DFT results

Q: What does LAK with a full core hole on r2SCAN geometries give for an O atom (neighbours Ga at 1.87 Å (which has 5 O), Zn at 1.96 Å (4 O), In at 2.10 Å (5 O)) in low-density amorphous InGaZnO4 (5.24 g/cm³) (pristine structure from quench run 4, 1 eV line broadening, absolute energy scale set by the measured peak of ZnO) (remark: not checked against measurements; a learned potential made the glass)?
A: The X-ray absorption cross-section σ at O K-edge peak 1 of 3 is 1.05 Mb, the O K-edge absorption cross section at the 2nd of 3 peaks is 0.75 Mb and the O K-edge XANES peak cross-section (peak 3 of 3) is 0.42 Mb.

Task: estimate the r2SCAN with half a core hole result for an O atom (neighbours Ga at 1.87 Å (which has 4 O), Ga at 1.91 Å (4 O), Ga at 1.93 Å (5 O); 2.3 Å from the defect) at an O vacancy (charge +2; the missing O was bonded to 3 Ga; nearest metals Ga at 2.0 Å, Ga at 2.1 Å, Ga at 2.7 Å, Ga at 3.0 Å and Ga at 3.0 Å) in amorphous Ga2O3 (1 eV broadening, energy scale calibrated to ZnO's measured peak) (remark: not checked against measurements; a learned potential made the glass).
Answer: X-ray absorption cross-section σ at O K-edge peak 1 of 3 1.37 Mb, O K-edge absorption cross section at the 2nd of 3 peaks 1.23 Mb and O K-edge XANES peak cross-section (peak 3 of 3) 0.58 Mb

Task: estimate the r2SCAN with half a core hole result for an O atom (neighbours Ga at 1.88 Å (which has 5 O), Zn at 1.92 Å (4 O), In at 2.10 Å (5 O)) in amorphous phase of In-Ga-Zn-O with 1:1:2 cation stoichiometry (pristine structure from quench run 1, 1 eV line broadening, absolute energy scale set by the measured peak of ZnO) (remark: not checked against measurements; a learned potential made the glass).
Answer: X-ray absorption cross-section σ at O K-edge peak 1 of 5 0.90 Mb, O K-edge absorption cross section at the 2nd of 5 peaks 0.66 Mb, O K-edge XANES peak cross-section (peak 3 of 5) 0.82 Mb, σ_peak (O K-edge, peak 4 of 5) 0.82 Mb and σ_peak (O K-edge, peak 5 of 5) 0.73 Mb

Q: What does r2SCAN with half a core hole give for an O atom (of a hydroxyl; neighbours Ga at 2.12 Å (which has 5 O), In at 2.23 Å (5 O), In at 2.25 Å (5 O); H at 0.989 Å; 0.99 Å from the defect) at interstitial H (charge +1; as a hydroxyl; nearest metals In at 2.4 Å, Ga at 2.6 Å, In at 2.7 Å, In at 2.9 Å and Ga at 3.2 Å) in amorphous InGaO_x (In/Ga = 3/1) (spectrum broadened by 1 eV, photon energies calibrated using the experimental ZnO peak) (remark: not checked against measurements; a learned potential made the glass)?
A: The X-ray absorption cross-section σ at O K-edge peak 1 of 2 is 0.83 Mb and the O K-edge absorption cross section at the 2nd of 2 peaks is 1.52 Mb.

Q: What does r2SCAN with a full core hole give for an O atom (neighbours Ga at 1.87 Å (which has 5 O), Zn at 1.92 Å (4 O), In at 2.04 Å (5 O); 2.71 Å from the defect) at an O vacancy (charge 0; the missing O was bonded to 1 In and 2 Ga; nearest metals In at 1.6 Å, Ga at 1.7 Å, Ga at 2.1 Å, Ga at 3.5 Å and Ga at 3.7 Å) in amorphous phase of In-Ga-Zn-O with 1:2:1 cation stoichiometry (spectrum broadened by 1 eV, photon energies calibrated using the experimental ZnO peak) (remark: not checked against measurements; a learned potential made the glass)?
A: The X-ray absorption cross-section σ at O K-edge peak 1 of 3 is 0.80 Mb, the O K-edge absorption cross section at the 2nd of 3 peaks is 0.79 Mb and the O K-edge XANES peak cross-section (peak 3 of 3) is 0.39 Mb.

Task: estimate the LAK with a full core hole on r2SCAN geometries result for an O atom (neighbours In at 2.15 Å (which has 6 O), In at 2.19 Å (6 O), In at 2.25 Å (6 O), In at 2.27 Å (6 O)) in amorphous phase of In-Ga-Zn-O with 2:1:1 cation stoichiometry (pristine structure from quench run 3, 1 eV line broadening, absolute energy scale set by the measured peak of ZnO) (remark: not checked against measurements; a learned potential made the glass).
Answer: X-ray absorption cross-section σ at O K-edge peak 1 of 3 1.12 Mb, O K-edge absorption cross section at the 2nd of 3 peaks 0.75 Mb and O K-edge XANES peak cross-section (peak 3 of 3) 0.35 Mb

Task: estimate the r2SCAN with half a core hole result for an O atom (neighbours Zn at 2.01 Å (which has 4 O), In at 2.07 Å (4 O), In at 2.20 Å (6 O); 2.69 Å from the defect) at an O vacancy (charge +2; the missing O was bonded to 2 In and 2 Zn; nearest metals Zn at 2.1 Å, In at 2.3 Å, In at 2.5 Å, Zn at 3.0 Å and Zn at 3.1 Å) in amorphous In-Zn oxide (In:Zn = 1:1) (1 eV broadening, energy scale calibrated to ZnO's measured peak) (remark: not checked against measurements; a learned potential made the glass).
Answer: X-ray absorption cross-section σ at O K-edge peak 1 of 3 0.95 Mb, O K-edge absorption cross section at the 2nd of 3 peaks 0.99 Mb and O K-edge XANES peak cross-section (peak 3 of 3) 0.43 Mb

Q: What does r2SCAN with half a core hole give for an O atom (neighbours Ga at 1.86 Å (which has 4 O), Ga at 1.91 Å (4 O), Zn at 2.06 Å (4 O)) in amorphous phase of In-Ga-Zn-O with 1:1:4 cation stoichiometry (pristine structure from quench run 3, 1 eV line broadening, absolute energy scale set by the measured peak of ZnO) (remark: not checked against measurements; a learned potential made the glass)?
A: The height of the only peak in the O K-edge absorption cross-section is 1.66 Mb.

Q: What does r2SCAN with half a core hole give for the mean spectrum of 8 random O atoms in amorphous phase of In-Ga-Zn-O with 4:2:3 cation stoichiometry (pristine structure from quench run 1, 1 eV line broadening, absolute energy scale set by the measured peak of ZnO) (remark: not checked against measurements; a learned potential made the glass)?
A: The X-ray absorption cross-section σ at O K-edge peak 1 of 2 is 0.97 Mb and the O K-edge absorption cross section at the 2nd of 2 peaks is 0.82 Mb.

Task: estimate the r2SCAN with a full core hole result for an O atom (neighbours Ga at 1.86 Å (which has 4 O), Ga at 1.88 Å (4 O), Zn at 1.95 Å (4 O); 2.39 Å from the defect) at an O vacancy (charge 0; the missing O was bonded to 2 In, 1 Ga and 1 Zn; nearest metals In at 1.8 Å, In at 1.9 Å, Ga at 2.2 Å, Zn at 2.5 Å and Ga at 3.6 Å) in amorphous phase of In-Ga-Zn-O with 1:3:2 cation stoichiometry (spectrum broadened by 1 eV, photon energies calibrated using the experimental ZnO peak) (remark: not checked against measurements; a learned potential made the glass).
Answer: X-ray absorption cross-section σ at O K-edge peak 1 of 3 1.19 Mb, O K-edge absorption cross section at the 2nd of 3 peaks 0.56 Mb and O K-edge XANES peak cross-section (peak 3 of 3) 0.48 Mb

Task: estimate the r2SCAN with half a core hole result for an O atom (neighbours Ga at 1.85 Å (which has 4 O), Ga at 1.92 Å (5 O), Zn at 1.99 Å (4 O)) in amorphous In-Ga-Zn oxide (In:Ga:Zn = 2:1:2) (defect-free, quenched sample 3, 1 eV broadening, energy scale calibrated to ZnO's measured peak) (remark: not checked against measurements; a learned potential made the glass).
Answer: X-ray absorption cross-section σ at O K-edge peak 1 of 4 1.02 Mb, O K-edge absorption cross section at the 2nd of 4 peaks 0.99 Mb, O K-edge XANES peak cross-section (peak 3 of 4) 0.89 Mb and σ_peak (O K-edge, peak 4 of 4) 0.46 Mb

Task: estimate the r2SCAN with half a core hole result for an O atom (neighbours In at 2.17 Å (which has 6 O), In at 2.23 Å (5 O), In at 2.23 Å (5 O), In at 2.27 Å (6 O)) in amorphous phase of In-Ga-Zn-O with 10:1:1 cation stoichiometry (pristine structure from quench run 4, 1 eV line broadening, absolute energy scale set by the measured peak of ZnO) (remark: not checked against measurements; a learned potential made the glass).
Answer: X-ray absorption cross-section σ at O K-edge peak 1 of 2 0.91 Mb and O K-edge absorption cross section at the 2nd of 2 peaks 0.91 Mb